| formula | symmetry | system | theory | remark | result |
|---|---|---|---|---|---|
| cubic carbon (C) | Fd-3m | substitutional vanadium impurity, charge 0, spin 1/2, about D2d symmetry, nucleus: C with 4 C at 1.51 to 1.56 Å, 2.56 Å from the atom with the most spin, mean of 4 alike | hybrid DFT (HSE06) | - | A_iso(¹³C) 0.75 MHz; dipolar part of the ¹³C hyperfine interaction, (A∥ − A_iso)/2 1.01 MHz; local spin population from Voronoi analysis 0.002 electrons |
| 4H-carborundum | P6_3mc | phosphorus-magnesium pair (PC–MgSi), 4H polytype, charge 0, spin 1/2, on the quasi-cubic site of C and the quasi-cubic site of Si, about Cs symmetry, nucleus: C with 3 Si at 1.81 to 1.82 Å and 1 Mg at 2.03 Å, 3.56 Å from the atom with the most spin, mean of 2 alike | r²SCAN on HSE06 geometries | in a test radical the isotropic part was over 25% off the all-electron value | A_iso(¹³C) 5.18 MHz; dipolar part of the ¹³C hyperfine interaction, (A∥ − A_iso)/2 4.21 MHz |